{"formula": "LaPdGe₂", "sg": "Cmcm, no. 63", "xc": "r²SCAN", "ratio of absorption cross-section to particle volume for a small sphere suspended in water at wavelengths of 400 to 700 nm [μm²/μm³]": 18, "ratio of absorption cross-section to particle volume for a small sphere suspended in water at wavelengths of 700 to 1350 nm [μm²/μm³]": 6.4}
{"formula": "body-centered cubic elemental potassium", "xc": "r²SCAN", "ratio of absorption cross-section to particle volume for a small sphere suspended in water at wavelengths of 400 to 700 nm [μm²/μm³]": 89, "ratio of absorption cross-section to particle volume for a small sphere suspended in water at wavelengths of 700 to 1350 nm [μm²/μm³]": 11}
{"formula": "La₂MgPd₄Ga₃", "sg": "P4̄m2, no. 115", "xc": "r²SCAN", "ratio of absorption cross-section to particle volume for a small sphere suspended in water at wavelengths of 400 to 700 nm [μm²/μm³]": 28, "ratio of absorption cross-section to particle volume for a small sphere suspended in water at wavelengths of 700 to 1350 nm [μm²/μm³]": 5.1}
{"formula": "Sc₅Pd₄Pt", "sg": "P4/mmm, no. 123", "xc": "r²SCAN", "ratio of absorption cross-section to particle volume for a small sphere suspended in water at wavelengths of 400 to 700 nm [μm²/μm³]": 32, "ratio of absorption cross-section to particle volume for a small sphere suspended in water at wavelengths of 700 to 1350 nm [μm²/μm³]": 6.0}
{"formula": "Ba₄Pd₃Si", "sg": "Pmm2, no. 25", "xc": "r²SCAN", "ratio of absorption cross-section to particle volume for a small sphere suspended in water at wavelengths of 400 to 700 nm [μm²/μm³]": 18, "ratio of absorption cross-section to particle volume for a small sphere suspended in water at wavelengths of 700 to 1350 nm [μm²/μm³]": 7.2}
{"formula": "Ag₅Au₅Zn₂", "sg": "C2/m, no. 12", "xc": "r²SCAN", "ratio of absorption cross-section to particle volume for a small sphere suspended in water at wavelengths of 400 to 700 nm [μm²/μm³]": 33, "ratio of absorption cross-section to particle volume for a small sphere suspended in water at wavelengths of 700 to 1350 nm [μm²/μm³]": 1.0}
{"formula": "In₃Sn₂", "sg": "Immm, no. 71", "xc": "r²SCAN", "ratio of absorption cross-section to particle volume for a small sphere suspended in water at wavelengths of 400 to 700 nm [μm²/μm³]": 4.5, "ratio of absorption cross-section to particle volume for a small sphere suspended in water at wavelengths of 700 to 1350 nm [μm²/μm³]": 1.4}
{"formula": "Co5Ir4", "sg": "I4/mmm", "xc": "r²SCAN", "ratio of absorption cross-section to particle volume for a small sphere suspended in water at wavelengths of 400 to 700 nm [μm²/μm³]": 10, "ratio of absorption cross-section to particle volume for a small sphere suspended in water at wavelengths of 700 to 1350 nm [μm²/μm³]": 2.8}
{"formula": "FeCo₂", "sg": "I4/mmm, no. 139", "xc": "r²SCAN", "ratio of absorption cross-section to particle volume for a small sphere suspended in water at wavelengths of 400 to 700 nm [μm²/μm³]": 13, "ratio of absorption cross-section to particle volume for a small sphere suspended in water at wavelengths of 700 to 1350 nm [μm²/μm³]": 4.8}
{"formula": "Ti₂TaIn", "sg": "P4/mmm, no. 123", "xc": "r²SCAN", "ratio of absorption cross-section to particle volume for a small sphere suspended in water at wavelengths of 400 to 700 nm [μm²/μm³]": 13, "ratio of absorption cross-section to particle volume for a small sphere suspended in water at wavelengths of 700 to 1350 nm [μm²/μm³]": 5.1}
{"formula": "La₂PdAu₃Sn₂", "sg": "P3m1, no. 156", "xc": "r²SCAN", "ratio of absorption cross-section to particle volume for a small sphere suspended in water at wavelengths of 400 to 700 nm [μm²/μm³]": 19, "ratio of absorption cross-section to particle volume for a small sphere suspended in water at wavelengths of 700 to 1350 nm [μm²/μm³]": 8.3}
{"formula": "TaNiSe₃", "sg": "P2₁/m, no. 11", "xc": "r2SCAN+rVV10", "ratio of absorption cross-section to particle volume for a small sphere suspended in water at wavelengths of 400 to 700 nm [μm²/μm³]": 16, "ratio of absorption cross-section to particle volume for a small sphere suspended in water at wavelengths of 700 to 1350 nm [μm²/μm³]": 7.3}
{"formula": "SrCdBi₂", "sg": "I4/mmm, no. 139", "xc": "r2SCAN+rVV10", "ratio of absorption cross-section to particle volume for a small sphere suspended in water at wavelengths of 400 to 700 nm [μm²/μm³]": 10, "ratio of absorption cross-section to particle volume for a small sphere suspended in water at wavelengths of 700 to 1350 nm [μm²/μm³]": 9.3}
{"formula": "CaSc3Ru2", "sg": "P4/mmm", "xc": "r²SCAN", "ratio of absorption cross-section to particle volume for a small sphere suspended in water at wavelengths of 400 to 700 nm [μm²/μm³]": 20, "ratio of absorption cross-section to particle volume for a small sphere suspended in water at wavelengths of 700 to 1350 nm [μm²/μm³]": 6.2}
{"formula": "LaEu₂SnN", "sg": "P4/mmm, no. 123", "xc": "r2SCAN+rVV10", "ratio of absorption cross-section to particle volume for a small sphere suspended in water at wavelengths of 400 to 700 nm [μm²/μm³]": 14, "ratio of absorption cross-section to particle volume for a small sphere suspended in water at wavelengths of 700 to 1350 nm [μm²/μm³]": 5.7}
{"formula": "HfCu₆Ga₆", "sg": "Immm, no. 71", "xc": "r²SCAN", "ratio of absorption cross-section to particle volume for a small sphere suspended in water at wavelengths of 400 to 700 nm [μm²/μm³]": 11, "ratio of absorption cross-section to particle volume for a small sphere suspended in water at wavelengths of 700 to 1350 nm [μm²/μm³]": 4.7}
{"formula": "La3Pd7Ge2", "sg": "I4/mmm", "xc": "r²SCAN", "ratio of absorption cross-section to particle volume for a small sphere suspended in water at wavelengths of 400 to 700 nm [μm²/μm³]": 15, "ratio of absorption cross-section to particle volume for a small sphere suspended in water at wavelengths of 700 to 1350 nm [μm²/μm³]": 6.4}
{"formula": "La2YPt2", "sg": "P4/mbm", "xc": "r²SCAN", "ratio of absorption cross-section to particle volume for a small sphere suspended in water at wavelengths of 400 to 700 nm [μm²/μm³]": 20, "ratio of absorption cross-section to particle volume for a small sphere suspended in water at wavelengths of 700 to 1350 nm [μm²/μm³]": 5.2}
{"formula": "Ca₃Ag₂Ga₉", "sg": "Immm, no. 71", "xc": "r²SCAN", "ratio of absorption cross-section to particle volume for a small sphere suspended in water at wavelengths of 400 to 700 nm [μm²/μm³]": 11, "ratio of absorption cross-section to particle volume for a small sphere suspended in water at wavelengths of 700 to 1350 nm [μm²/μm³]": 4.1}
{"formula": "La₃AgZn₃", "sg": "Imm2, no. 44", "xc": "r²SCAN", "ratio of absorption cross-section to particle volume for a small sphere suspended in water at wavelengths of 400 to 700 nm [μm²/μm³]": 26, "ratio of absorption cross-section to particle volume for a small sphere suspended in water at wavelengths of 700 to 1350 nm [μm²/μm³]": 4.0}
{"formula": "Y6In2O", "sg": "Fm-3m", "xc": "r²SCAN", "ratio of absorption cross-section to particle volume for a small sphere suspended in water at wavelengths of 400 to 700 nm [μm²/μm³]": 24, "ratio of absorption cross-section to particle volume for a small sphere suspended in water at wavelengths of 700 to 1350 nm [μm²/μm³]": 5.1}
{"formula": "MgTaB₄", "sg": "P6/mmm, no. 191", "xc": "r²SCAN", "ratio of absorption cross-section to particle volume for a small sphere suspended in water at wavelengths of 400 to 700 nm [μm²/μm³]": 16, "ratio of absorption cross-section to particle volume for a small sphere suspended in water at wavelengths of 700 to 1350 nm [μm²/μm³]": 8.1}
{"formula": "rhombohedral Ir₃Te₈", "xc": "r2SCAN+rVV10", "ratio of absorption cross-section to particle volume for a small sphere suspended in water at wavelengths of 400 to 700 nm [μm²/μm³]": 7.7, "ratio of absorption cross-section to particle volume for a small sphere suspended in water at wavelengths of 700 to 1350 nm [μm²/μm³]": 2.9}
{"formula": "LaGaBi₂", "sg": "P4/mmm, no. 123", "xc": "r2SCAN+rVV10", "ratio of absorption cross-section to particle volume for a small sphere suspended in water at wavelengths of 400 to 700 nm [μm²/μm³]": 15, "ratio of absorption cross-section to particle volume for a small sphere suspended in water at wavelengths of 700 to 1350 nm [μm²/μm³]": 3.2}